- PdSn6Bi2 in P31m, no. 157: HSEsol density of states within about 0.4 eV of the Fermi energy 0.384 states/eV per atom
- 5H-CaAlSi in P-6m2, no. 187: LDA density of states within about 0.4 eV of the Fermi energy 0.349 states/eV per atom
- CaPd4In2Sn in R-3m, Ge substituting for Sn, 14.3% Ge: r²SCAN+D3(BJ)-ATM density of states within about 0.4 eV of the Fermi energy 0.313 states/eV per atom
- MgRuCoGe in F-43m, no. 216, neutral Ge-on-Ru antisite, calculated in a cell of 32 atoms: PBEsol density of states within about 0.4 eV of the Fermi energy 0.457 states/eV per atom
- V8Rh in I4/mmm, no. 139: PBEsol density of states within about 0.4 eV of the Fermi energy 1.124 states/eV per atom
- Ag6InGa8 in R-3, no. 148, neutral Ag-on-Ga antisite (9-fold site), calculated in a cell of 30 atoms: r2SCAN (remark: doubtful) density of states within about 0.4 eV of the Fermi energy 0.274 states/eV per atom
- 6H-BaFeO3: WC density of states within about 0.4 eV of the Fermi energy 0.223 states/eV per atom, near-E_F spin polarization -83.59 %, largest atomic spin magnetic moment 3.542 Bohr magnetons
- FeSi in Pm-3m, no. 221, Sb substituting for Si, 1 in every 16 substituted: LDA density of states within about 0.4 eV of the Fermi energy 0.652 states/eV per atom
- Ru3PtZn in C2/c, no. 15: r2SCAN density of states within about 0.4 eV of the Fermi energy 0.906 states/eV per atom
- Ta3Nb5P8 in Cm, no. 8, neutral Nb-site vacancy (site 2 of 5), calculated in a cell of 32 atoms: r²SCAN+SOC density of states within about 0.4 eV of the Fermi energy 0.360 states/eV per atom
- Hf2TaS2Se4 in P3m1, no. 156: r²SCAN+D3(BJ) density of states within about 0.4 eV of the Fermi energy 0.264 states/eV per atom
- Zr4Cd2O in P-1: HSE12s density of states within about 0.4 eV of the Fermi energy 0.643 states/eV per atom